Computed values

* solution-phase equilibrium [Al(C6H4O2)(H2O)4]⁺ ⇄ [Al(C6H4O2)(OH)(H2O)3] + H⁺ (solvent: water), ligand, in any protonation state: catecholate: ωB97M-V/SMD//B3LYP-D4 with no outer waters and a literature proton hydration energy (remark: this method missed its lab check; the method's mean absolute error on like measurements is 4.1 log units) −log Ka at 25 °C 1.3, standard Gibbs free energy of reaction at 25 °C 7.4 kJ/mol